Compound  Case  Method  Remark  Result
amorphous In-Ga-Zn-O (In:Ga:Zn = 1:4:1)  O atom (bonded to 3 Ga; 3.61 Å from the defect) at an O vacancy holding two H (charge +2; as one H on metal and a hydroxyl; the missing O was bonded to 1 In, 1 Ga and 2 Zn; nearest metals Zn at 1.9 Å, Zn at 2.0 Å, Ga at 2.2 Å, In at 2.4 Å and Ga at 3.5 Å)  r²SCAN  such values missed their lab check; a learned potential made the glass; the structure isn't a minimum in HSE06  ¹⁷O quadrupole coupling C_Q (eQV_zz/h) 5.59 MHz; electric field gradient asymmetry parameter 0.69
a-Ga-Zn-O (cation ratio Ga:Zn = 5:1)  O atom (bonded to 3 Ga; to 2 Ga without the defect; 2.58 Å from the defect) at an O vacancy holding two H (charge 0; as two H on metals; the missing O was bonded to 3 Ga; nearest metals Ga at 1.7 Å, Ga at 1.9 Å, Ga at 2.0 Å, Ga at 3.2 Å and Zn at 3.2 Å)  HSE06 on r2SCAN geometries  such values missed their lab check; a learned potential made the glass; includes a lasting rearrangement of the glass  ¹⁷O quadrupole coupling C_Q (eQV_zz/h) 5.07 MHz
isolated slab of 6 cation layers cleaved from bulk rutile SnO<sub>2</sub> (P42/mnm) along the (100) plane  (2×1) cell, peroxide-type oxygen coverage of 1 added O per 30 Å² on each side  one-shot HSE06 on r2SCAN+rVV10 orbitals and geometries  this method missed its lab check; the k-mesh can miss a band edge  ionisation potential from the bulk valence band maximum averaged over the two faces 10.00 eV
monoclinic HfO<sub>2</sub>  S<sub>O</sub>–Sc<sub>Hf</sub> center, charge 0, spin 1/2, on the O site with 3 Hf at a mean 2.08 Å, about C1 symmetry, nucleus: Hf with 6 O at 2.07 to 2.19 Å and 1 S at 2.44 Å, 2.44 Å from the atom with the most spin  DD-PBE0 on HSE06 geometries  this charge is never the stable one; the isotropic part lacks core polarization  A<sub>iso</sub>(¹⁷⁷Hf) -14.3 MHz; ¹⁷⁷Hf dipolar HFC A<sub>dip</sub> (A∥ = A<sub>iso</sub> + 2A_dip) -0.66 MHz